Computed values

Crystal  Symmetry  System  Functional  Result
ordered Hf0.5Zr0.5  #187  -  DFT (PBE)  V/N 23.0 A^3/atom
Zr6FeTe2  P-62m  +3% biaxial strain in the (0001) plane, other dimensions held  MS2  density of states N(E) averaged over approximately E_F ± 0.2 eV 0.730 states/eV per atom
GaScN2  P3m1  -  DFT (PBEsol)  lowest optical phonon frequency at Γ (imaginary shown as negative) 145.9 1/cm; average high-frequency dielectric constant 6.603; polarization-averaged long-wavelength refractive index 2.570; n_e − n_o -0.039
Re3Te2Se2Br  -  isolated sheet, +1.5% biaxial strain in its plane  revTPSS  VBM depth below vacuum 6.07 eV
SnMoS4  P-6m2  +1.5% uniaxial strain along [0001]  HSE06@PBE  calculated band-gap energy 0.40 eV
ordered Hg0.5Zn0.5S0.5Se0.5  #156  -1.2% biaxial strain in the (10-10) plane  DFT (PBEsol)  ΔE vs. the undeformed cell 1.986 meV/atom; avg. in-plane stress (+ = tension) -1.094 GPa
In3PAs2  Imm2  -  PET-OMAD-S (machine-learned potential)  elastic Debye temperature θ_D 249.4 K
Ba3Al2Si2  #71  -  r2SCAN meta-GGA  longest Al–neighbour distance in the first coordination sphere 2.602 Å
CoMg3O4  #6  -  DFT (PBEsol)  mean bond length between the Mg site and its 4 nearest neighbours 1.973 Å
KGeI3  R3m  on the lattice of TlGeI3  DFT (PBEsol)  calculated band-gap energy 0.44 eV
ordered Ta0.5Nb0.5N  #187  -  PET-MAD-S 1.6 (machine-learned potential)  K_0 283 GPa
YSc2Ga3N6  #8  -  DFT (PBEsol)  calculated band-gap energy 0.96 eV
potassium trifluorocobaltate(II) (KCoF3)  #123  -3% uniaxial strain along [100]  DFT (PBEsol)  calculated band-gap energy 0.00 eV
ordered Sc0.75Al0.25N  #12  -0.8% biaxial strain in the (001) plane  DFT (PBEsol)  calculated band-gap energy 0.20 eV
Ba2CoNbO6  #123  -  DFT (PBE)  V/N 13.6 A^3/atom
InAuPdSn  #156  -  MACE-MPA-0 (machine-learned potential)  lowest optical phonon frequency at Γ (imaginary shown as negative) 72.60 1/cm